crystal & symmetry & functional & mean atomic volume [Å^3/atom] \\
\hline
Ca4N2HI & R-3m, No. 166 & PET-OMat-S (machine-learned potential) & 19.6 \\
zinc indium tin nitride ZnIn6SnN8 & P-42m, No. 111 & PBEsol & 15.0 \\
potassium palladium sulfide K2PdS2 & Immm, No. 71 & PBEsol & 23.4 \\
InGa3P3As & Amm2, No. 38 & AM05 & 22.5 \\